Simulation summary

1. Nb1 Sb1 (P2_13): r²SCAN states at Fermi level with spin-orbit coupling 0.77 per eV per atom
2. ordered TaGa1.5Al1.5 (P-4m2): r²SCAN states at Fermi level with spin-orbit coupling 0.12 per eV per atom
3. CrPt12Cu3 (P4/mmm): r²SCAN states at Fermi level with spin-orbit coupling 0.89 per eV per atom, cohesive energy with spin-orbit coupling 4.98 eV/atom
4. CdInSnS4 (Imma): r²SCAN states at Fermi level with spin-orbit coupling 0.35 per eV per atom
5. Ge1 Ni1 Pt1 Rh1 (Fmmm): r²SCAN states at Fermi level with spin-orbit coupling 0.50 per eV per atom
6. Au2 Ni1 Pd4 (Cmmm): r²SCAN states at Fermi level with spin-orbit coupling 0.61 per eV per atom
7. Au1 Cu1 Mg4 (I422): r²SCAN states at Fermi level with spin-orbit coupling 0.34 per eV per atom
8. As1 S2 Se3 Sn6 (C2/m): r2SCAN+rVV10 states at Fermi level with spin-orbit coupling 0.29 per eV per atom
9. As1 Au1 C2 Zr4 (P-6m2): r²SCAN states at Fermi level with spin-orbit coupling 0.45 per eV per atom
10. Au3 Ba2 Bi1 Zn4 (P-4m2): r²SCAN states at Fermi level with spin-orbit coupling 0.47 per eV per atom
11. Y2ThRu3 (P-3m1): r²SCAN states at Fermi level with spin-orbit coupling 0.47 per eV per atom
12. As2 Au1 Pd5 (Immm): r²SCAN states at Fermi level with spin-orbit coupling 0.42 per eV per atom